HSE12s run on LaSeO3F (space group P2_1/m), (010) surface plane, 11.1 Å thick film (remark: doubtful: it includes the strain energy of another functional's geometry) finished: γ_surf = 0.40 J m-2
r2SCAN run on AlB5N6 (space group C2), (100) surface, 7.9 Å film finished: γ_surf = 2.27 J m-2
r2SCAN+SOC run on Sn6CuAu3Pd2 (space group P-3m1), (10-10) surface plane, 10.9 Å thick film (remark: doubtful: it includes the strain energy of another functional's geometry) finished: γ_surf = 0.81 J m-2
TM run on TiAl6 (space group C2/m), (100) surface, 9.5 Å film (remark: doubtful: it includes the strain energy of another functional's geometry) finished: γ_surf = 1.29 J m-2